First-principles data

GGA-PBEsol predicts that Co3Zn2B2 in Cmmm (on the lattice of Co3Al2B2) has a net magnetization of 0.15 μB/atom.
r²SCAN predicts that GeTe₃ in P4/mmm, tetragonal has a computed E_gap of 0.00 eV.
MS-PBEl predicts that Ta₃Mg₂O₈ in C2/m, monoclinic has a density of states within about 0.4 eV of the Fermi energy of 0.241 states/eV per atom.
HSE06+D3 gives Ga₄Se₃S in P6₃mc, hexagonal (at 3 GPa) an a of 3.660 angstrom, a lattice parameter c of 30.55 angstrom, a calculated density of 5.134 g/cm³, a ⟨dNN⟩ of 2.400 angstrom, a shortest Ga–X distance (X in the first shell) of 2.342 angstrom and a maximum distance from Ga to its first-shell neighbors of 2.423 angstrom.
MS-PBEl gives Mo₂TaS₄ in C2/m, monoclinic a density of states within about 0.2 eV of the Fermi energy of 0.335 states/eV per atom.
PET-OMat-S (machine-learned potential) predicts that MnCr₃ in Cmcm, orthorhombic has a volume per atom of 11.4 A^3/atom.
HSEsol gives PbSiAs2 in I-42d a computed Eg^dir of 0.426 eV.
HSE predicts that high-temperature barium metasilicate (under biaxial strain of -1.2% in the (001) plane) has a computed Eg^dir of 6.602 eV and a median optical transition energy of 13.27 eV.